Crystal; Symmetry; Case; Theory; Remark; Result
Si; Fd-3m; S_Si at the (111) extrinsic stacking fault, charge 0; r2SCAN (VASP); -; "Bader charge of S (on the site nearest the fault plane) -1.0 e; shortest S-Si distance (on the site nearest the fault plane) 2.387 Å; displacement of S off its site (on the site nearest the fault plane) 0.02 Å; Bader charge of S (far from the fault) -1.1 e; shortest S-Si distance (far from the fault) 2.447 Å; displacement of S off its site (far from the fault) 0.01 Å"
fluorinated beta-Ga2O3(010), 11.6 F/nm²; -; "ligand transfer F* + AlCl(CH3)2 → CH3* + AlFCl(CH3), which hands CH3 to a top Ga atom (originally bonded to 3 F and 2 O; already with 1 CH3 in place of as many F), 1.37 nm² cell"; HSE06-D3(BJ)//r2SCAN+rVV10; "not checked against measurements; includes a rearrangement after desorption; the ligand ends on another atom; the surface is metastable, as it has a lower form"; desorption energy of the gaseous product -0.66 eV
wurtzite AlN; P63mc; Zn on Al's site, net spin 2 μB at charge +1 and 1 μB at charge 0; r²SCAN; "one charge would lose its carrier to a band; from an extrapolated curve; such values missed their lab check"; "relaxation energy (charge +1, from the geometry of charge 0) 0.32 eV; Huang Rhys factor (charge +1, from the geometry of charge 0) 4.9"
Sn–O bond cleavage in Sn(OH)3-OSn(OH)3 (a cluster model of SnO2) by OH⁻ in aqueous solution; -; 2 further explicit waters, etchant at 1 mol/L, hydrolysis; B3LYP-D4/C-PCM; "this method missed its lab check; the metal has fewer neighbors than in many solids, so may react far more easily than its film; the metal may hold too few waters; ωB97M-V's barriers on metals are below measured ones; forms with a further bridge, which can be much lower, were left out"; Gibbs energy rise at 25 °C (between the two points that set ωB97M-V's barrier) 45.1 kJ/mol
bare Mo(110); -; "reaction MoOCl4 → MoOCl3* + Cl* at a full inhibitor layer of (dimethylamino)trimethylsilane (bound by SiMe3(NMe2) → SiC5H14N* + ½ H2; 2.0 per nm²), less one molecule per cell,, 1.54 nm² cell, gas at 10 Pa"; transition-state theory on optB88-vdW//r2SCAN+rVV10; "not checked against measurements; an upper limit; with estimated vibrations"; log10 of the reaction probability per collision (400 °C) 0.0
Ru(C2H4)(CO)4 → Ru(C2H4)(CO)3 + CO (gas phase); -; -; r2SCAN-D4//ωB97X-D3(BJ); not checked against measurements; bond dissociation energy at 0 K 1.53 eV
amorphous In-Zn oxide (In:Zn = 5:1); -; "In atom (bonded to 3 O and 1 H; to 5 O without the defect; 1.79 Å from the defect) at an O vacancy holding one H (charge +1; as H on metal; the missing O was bonded to 1 In and 2 Zn; nearest metals In at 1.8 Å, Zn at 2.1 Å, Zn at 2.7 Å, In at 3.6 Å and In at 3.6 Å)"; r²SCAN; "such values missed their lab check, which had only other elements; a learned potential made the glass"; "quadrupole coupling C_Q of ¹¹⁵In 222 MHz; field-gradient asymmetry η 0.37"
InP; F-43m; P-site Sb at the (111) ISF, charge 0, relative to its site in the bulk; r2SCAN (VASP); not checked against measurements; "site energy (0.4 Å from the fault's middle towards the anion face, in hexagonal stacking) -0.005 eV; site energy (3.0 Å from the fault's middle towards the cation face, in hexagonal stacking) -0.004 eV; site energy (3.9 Å from the fault's middle towards the anion face, in cubic stacking) -0.001 eV; site energy (10.7 Å from the fault's middle towards the anion face, in cubic stacking) 0.000 eV"
hydroxylated m-HfO2(-111) slab with 2.3 singly coordinated and 2.3 bridge-bonded OH groups per nm² of surface; -; "surface Hf atom (bonded to 6 O, and to O of the adsorbate; 1.8 Å below the adsorbate-free surface's top heavy atom) beside the adsorbed product of the step (O)2Hf(NEtMe)2* + H2O → (O)2Hf(NEtMe)(OH)* + HNEtMe (earlier: Hf(NEtMe)4 binds at O-H and loses NEtMe as HNEtMe, then the grafted group loses NEtMe as HNEtMe to another O-H), coverage 0.76 per nm²"; HSE06 ΔSCF on r2SCAN+rVV10 geometries; "its lab check passed, but had no case like this; its calibration, in a metal, may not carry over; the product may have lower forms; less sure for a transition metal in a compound"; core-level Hf 4f7/2 binding energy (from the vacuum level of the adsorbate-free surface, calibrated to one measured line) 21.43 eV
an isolated pair of neutral Cd and Hf atoms; -; lowest electronic state found, relative to the separate atoms; scalar-relativistic Hartree-Fock; not checked against measurements; "interaction energy (0.4 Å apart) 7754.4 eV; interaction energy (0.45 Å apart) 5350.4 eV; interaction energy (0.5 Å apart) 3772.2 eV; interaction energy (0.6 Å apart) 2028.0 eV; interaction energy (0.7 Å apart) 1160.6 eV; interaction energy (0.8 Å apart) 680.1 eV"
hydroxylated monoclinic ZrO2(-111), with 4.5 bridging OH per nm²; -; "C atom (bonded to 3 H and Si; one of 3 alike) of intact adsorbed SiMe3(NMe2), coverage 0.75 per nm²"; r2SCAN ΔSCF on r2SCAN+rVV10 geometries; "not checked against measurements; a bond of the surface opens"; "core-level C 1s binding-energy shift (relative to C bonded to 3 H and Si in gaseous SiMe3(NMe2)) -0.51 eV; initial-state part of the C 1s shift (relative to C bonded to 3 H and Si in gaseous SiMe3(NMe2)) 0.60 eV; final-state (screening) part of the C 1s shift (relative to C bonded to 3 H and Si in gaseous SiMe3(NMe2)) -1.11 eV"
CF2/GaN(0001) with NH2 and NH3 on the top-layer Ga atoms in a 3:1 ratio; -; coverage 0.95 per nm², intact; ωB97M-V//r2SCAN+rVV10; "not checked against measurements; the slab has an unscreened polarization field; at best metastable, as a reacted form is lower in r2SCAN+rVV10"; adsorption energy (negative if bound) -0.47 eV